Calculated properties

Formula & Space group & System & Functional & Remark & Specific surface energy [J/m^2] \\
\hline
CsPt4Si4 & I4/m & (100) facet & r²SCAN & - & 0.8 \\
BSe3W & R3m & (0001) facet & r2SCAN+rVV10 & - & 0.2 \\
O7Pt2Sc2 & Imma & (011) facet & r²SCAN & may be polar & 1.6 \\
In4AsP3 & I-42m & (110) surface & r²SCAN & - & 0.7 \\
Ag3P6Sn5 & I-43m & (310) facet & r²SCAN & may be polar & 0.7 \\
Ta2W2O11 & C2/m & (001) surface & r2SCAN+rVV10 & - & 0.8 \\
NiPt6Al2 & Fmmm & (010) surface & r²SCAN & - & 1.6 \\
AlLaO6SrTi & F-43m & (110) facet & r²SCAN & - & 1.5 \\